{"compound": "Ti4FeS4", "space_group": "No. 87", "method": "r2SCAN meta-GGA", "crystal density [g/cc]": 4.408, "average nearest-neighbour interatomic distance [angstrom]": 2.447, "lattice parameter a [angstrom]": 9.212, "lattice constant c [angstrom]": 3.334, "average distance from Ti to its 5 nearest neighbors [angstrom]": 2.463, "average distance from Fe to its 5 nearest neighbors [angstrom]": 2.569}
{"compound": "Ga3PAsSb", "space_group": "No. 44", "method": "DFT (PBEsol)", "wavenumber of the lowest-lying optical phonon at the Brillouin zone centre (negative if imaginary) [cm-1]": 56.89}